Calculated properties

formula & symmetry & system & method & remark & result \\
\hline
Ba$_3$Sb$_2$S$_7$ & C2/c & self-trapped hole (STH) & r²SCAN+rVV10 & - & polaron binding energy 0.24 eV; energy level above the valence band maximum 0.64 eV; strain energy of the distorted lattice 0.40 eV \\
SrCa$_2$P$_2$ & P$\bar{3}$m1 & self-trapped electron polaron & r²SCAN+rVV10 & no self-trapped carrier was found & polaron binding energy 0.00 eV \\
Ba$_3$In$_2$O$_6$ & I4/mmm & self-trapped hole (STH) & r2SCAN meta-GGA & - & polaron binding energy 0.18 eV; energy level above the valence band maximum 0.84 eV; strain energy of the distorted lattice 0.66 eV \\
Sr$_2$P$_6$O$_{17}$ & P2$_1$ & self-trapped hole (STH) & r2SCAN meta-GGA & - & polaron binding energy 1.26 eV; energy level above the valence band maximum 2.84 eV; strain energy of the distorted lattice 1.58 eV \\
C$_{11}$H$_{10}$Cu$_2$I$_2$N$_2$S & P$\bar{1}$ & self-trapped hole (STH) & r²SCAN+rVV10 & - & polaron binding energy 0.12 eV; energy level above the valence band maximum 0.29 eV; strain energy of the distorted lattice 0.17 eV \\
In$_3$GaP$_4$ & P$\bar{4}$3m & self-trapped electron polaron & r2SCAN meta-GGA & no self-trapped carrier was found & polaron binding energy 0.00 eV \\
matlockite-type SrClF & P4/nmm & self-trapped electron & r2SCAN meta-GGA & no self-trapped carrier was found & polaron binding energy 0.00 eV \\
BaPdS2 & Cmcm & self-trapped hole & r²SCAN+rVV10 & no self-trapped carrier was found & polaron binding energy 0.00 eV \\